First-principles data

formula, symmetry, case, theory, calculated E_gap [eV]
InI, -, "film with its surfaces parallel to the (010) planes, t ≈ 12 Å, outermost In atoms replaced with K", HSE06@PBE, 1.81
HfSnO4, Cmmm, "(1 0 0) facet, 13.6 Å slab", DFT (PBEsol), 1.50